Computed values

r2SCAN+rVV10 predicts that a (001) slab of Mo1 Se6 W2 (Cmcm) has a specific surface energy of 0.19 J/m2.

r²SCAN gives Cs4CdZnO4 (P21212) a volume of 23.2 Å3/atom.

HSE06+D3 predicts that C2 Cs2 Mg1 O6 (R3̄m) has a calculated direct gap Eg^dir of 6.01 eV, a density of 4.16 g/cm³ and an energy relative to competing phases of 41 meV atom⁻¹.

r²SCAN gives Pt2NiAl (I4/mmm) a ΔHf of -0.69 eV per atom.

r²SCAN predicts that Al8 Co7 (P4/m) (remark: the magnetic order is undecided) has a magnetic moment of 0.00 Bohr magnetons per atom.

vdW-DF3-opt2 gives La2PI2 (P-3m1) a density of 5.40 g/cm³, an energy relative to competing phases of -47 meV atom⁻¹ and an electronic density of states at the Fermi level N(EF) of 0.38 per eV per atom.

Our DFT code (r2SCAN) predicts that the SiGe-on-Ge₇Sn heterojunction (strain −2%, Si–Si pairs present) (remark: positive if it keeps its carrier in the second material) has a valence-band lineup of 0.357 eV and a CBO of 0.191 eV.

HSE06 predicts that KSbO3 (R-3) has a calculated direct gap Eg^dir of 4.56 eV.

r²SCAN gives Bi2 Ca2 Sr1 (P3̄m1) a volume of 38.2 Å3/atom.

r²SCAN predicts that Cr5 Ge3 (I4/mcm) has a magnetic moment of 0.00 Bohr magnetons per atom.

VASP (PBE, rigid bands) predicts that Cl|Si2Ge1|H at −1.5% strain with 8×10¹² holes per cm² has a Stark shift of the band gap of -93 meV.

HSE06, with the vacuum from r2SCAN+rVV10 predicts that the (01-12) surface of TlAlF6 (R-3) has a HSE06 ionisation potential (IP) of 11.82 eV and an electron affinity (EA) from the HSE06 hybrid functional of 6.44 eV.

VASP (PBEsol with hybrid band edges) gives WS₂ with Nb impurities at 10^20.6 cm⁻³, grown at 800 °C under conditions corresponding to 1 on a scale from anion-poor (0) to anion-rich (1) a log10 of the hole concentration in cm⁻³ of 20.60 and a supersaturation Δμ of 0.282 eV.

PBEsol gives KNaMoO4 (Fdd2) a volume of 16.6 Å3/atom.

rev-vdW-DF2 gives Pb6PtI14 (P-1) a volume of 41.7 Å3/atom.

Our DFT code (PBEsol) predicts that Si: silicon with 1 C added and 3 Si removed, in charge state −2, structure eca23d has an energy difference ΔE with respect to the starting configuration of -0.38 eV.

In experiments on CsCl (Pm-3m), the density is 3.97 g/cm³ (cubic) and the cohesive energy is 3.23 eV per atom. r2SCAN+rVV10 gives α-CsCl (Pm-3m) a density of 4.10 g/cm³ and an atomization energy per atom of 3.39 eV per atom.

Our DFT code (PBE) gives Ti on nitride planes Al·Al·Al·Al·Al·Al·Al·Al·Al on GaN at −2.4% strain, In in channel plane 4 (remark: planes in order from the GaN) a 2DEG density of 26.8 10¹²/cm², an average ΦB of 1.70 eV, a buckling of the flattest nitride plane of 0.61 angstrom, a two-dimensional electron gas (2DEG) depth of 8.12 angstrom and a subband level spacing ΔE_sub of 1.18 eV.

r²SCAN predicts that PdPtCu (C2/m) has a density of 14.39 g/cm³, an energy relative to competing phases of 9 meV atom⁻¹, an atomization energy per atom of 4.68 eV per atom and an electronic density of states at the Fermi level N(EF) of 0.88 per eV per atom.

PBEsol gives the AlP/Si₃Ge heterostructure with a cation-first interface and +1% strain in Si₃Ge an unsigned barrier strain of 1.45 %.

r2SCAN+rVV10 gives Cs2 I6 Na1 Rh1 (Fm3̄m) a magnetic moment of 0.00 Bohr magnetons per atom.

r²SCAN predicts that BaCuP (P63/mmc) has a density of 5.50 g/cm³, an energy relative to competing phases of -59 meV atom⁻¹, an atomization energy per atom of 3.99 eV per atom and an electronic density of states at the Fermi level N(EF) of 0.11 per eV per atom.

r2SCAN+rVV10 predicts that TiOBr2 (C2) has a magnetic moment of 0.00 Bohr magnetons per atom.

VASP (PBEsol with hybrid band edges) gives 400 °C-annealed CdTe with a ZnTe content of 50% and phosphorus doping of 10^16.8 cm⁻³ (growth conditions: 1000 °C, anion share 0.15, 10^0 bar hydrogen) a log10 of the hole concentration in cm⁻³ of 17.05, a base-10 logarithm of the compensating charge per cubic centimeter of 15.8 and a supersaturation Δμ of -1.07 eV.

r²SCAN gives tetragonal zircon BiVO₄ a ΔHf of -2.12 eV per atom.

r²SCAN predicts that Ce1 Ge1 Rh1 (Pnma) has a maximum local magnetic moment of 0.80 Bohr magnetons, a μ0M of 0.00 T, an absolute DOS spin polarization at EF of 0.0 % and a ferromagnetic stabilization energy relative to the lowest competing magnetic order of -9 meV per magnetic atom.

Experimentally, MgO (Fm-3m) has a band gap of 7.6 eV. DD-r2SCANH gives MgO (Fm-3m) a calculated electronic band gap of 8.63 eV.

PBE predicts that the (0001) surface of CsLi3Pt6 (P-31m) has a WF of 1.34 eV.

Our DFT code (PBEsol) gives GaN: GaN with 2 N added, in charge state +1, structure a12789 an energy difference ΔE with respect to the starting configuration of -0.29 eV.

When NiAs2 (Pnnm) is measured, the density is 7.1 g/cm³ (rammelsbergite, specific gravity of natural mineral, ±0.1). r²SCAN gives rammelsbergite (NiAs₂) (Pnnm) a density of 7.10 g/cm³, an energy relative to competing phases of -55 meV atom⁻¹, an atomization energy per atom of 3.74 eV per atom and an electronic density of states at the Fermi level N(EF) of 0.39 per eV per atom.

r²SCAN gives Ir2 Si2 Sm1 (I4/mmm) a density of 11.71 g/cm³, an energy relative to competing phases of -108 meV atom⁻¹ and an electronic density of states at the Fermi level N(EF) of 0.39 per eV per atom.

r²SCAN gives Pt4AuInP (P4/mmm) a density of 16.50 g/cm³, an energy relative to competing phases of 59 meV atom⁻¹, an atomization energy per atom of 4.97 eV per atom and an electronic density of states at the Fermi level N(EF) of 0.24 per eV per atom.